crystal	symmetry	functional	remark	energy separation to the next conduction band at the CBM [eV]	minimum energy separation to the next conduction band for states near the CBM [eV]
TlGaF₆	R3̄	r²SCAN+rVV10	or more	5.00	5.00